Computed values

Co3GaGe2 [P6/mmm] by DFT (r2SCAN) -> r.m.s. velocity on the Fermi surface 3.95 10⁵ m/s, intraband plasma frequency for a-axis polarisation 2.10 eV, b-axis plasma frequency 2.10 eV, Drude plasma frequency for E ∥ c 4.66 eV
Pb4Au3Cs [No. 123] by DFT (r2SCAN) -> elastic shear modulus 11 GPa, tensile modulus 31 GPa